Within r²SCAN+SOC, neutral Sr_i in tetragonal Sr8Sb5S in I-4, tetragonal (28-atom cell) is found to have a density of states within about 0.4 eV of the Fermi level of 0.005 states/eV per atom.

Within HISS, Ta_Zr (6-fold site) in monoclinic Sc2Zr3C4 in C2/m, monoclinic (1 in 9) is found to have a density of states within about 0.4 eV of the Fermi level of 0.211 states/eV per atom.

a (100)-oriented tetragonal Zr2MoGe2 surface in P4/mbm, tetragonal (13.6 Å film) was studied in HSE06, where its work function equals 3.94 eV.

Within rVV10, monoclinic NiC4N2H8O4 in C2/m, monoclinic is found to have a hole mass (harmonic mean over directions) of 1.496 m_e and a largest spin moment on one atom of 1.591 μB.

Au_Cu (site 3 of 4) in orthorhombic ordered Hf0.5Zr0.5Cu3 in Pmm2, orthorhombic (1 in 24) was studied in optB88-vdW (remark: doubtful: it includes the strain energy of another functional's geometry), where its substitution energy equals -0.47 eV.

Ag2Al2TeSe3 in Fmm2 was studied in PBEsol, where its transverse speed of sound in a polycrystal equals 1.816 km/s and its elastic Debye temperature equals 207.1 K.

Within r2SCAN, Cs2NaYCl6 in Fm-3m is found to have a lattice constant a of 10.75 Å. Experiment gives it a = 10.732 Å (elpasolite (cubic K2NaAlF6 type), powder X-ray diffraction).

Within CHGNet 0.3.0 (machine-learned potential), orthorhombic TiV3O8 in C222, orthorhombic is found to have a volume of 11.6 Å³ per atom.

Ag_Cu (site 1 of 2) in monoclinic FrRbCu2Te2 in Cm, monoclinic (1 in 12) was studied in HSE06, where its substitution energy equals 0.16 eV.

A neutral Nb vacancy (site 2 of 2) in TaNbC2 in P2/m (24-atom cell) was studied in r2SCAN, where its mean outward shift of the defect site's first shell of neighbours equals 0.043 Å and its largest shift of a host atom equals 0.087 Å.

Within SevenNet-l3i5+D3(BJ) (machine-learned potential), Be2SnGeP4 in I-4 is found to have a lowest optical phonon at the zone centre (negative if imaginary) of 103.2 cm⁻¹.

Within r2SCAN, neutral H_i in monoclinic BeCdHgTe3 in Cm, monoclinic (36-atom cell, from the pure elements) (remark: doubtful) is found to have a defect formation energy of 1.76 eV.